Simulation summary

With r2SCAN, we obtain for a Ga atom (bonded to 4 O at 1.82 to 1.89 Å) (the higher in coupling of 2 such) in amorphous InGaZnO4 of low density (5.24 g/cm³) (defect-free, quenched sample 4) (remark: such values missed their lab check; a learned potential made the glass) a quadrupole coupling C_Q of ⁷¹Ga of 14.0 MHz and a field-gradient asymmetry η of 0.61.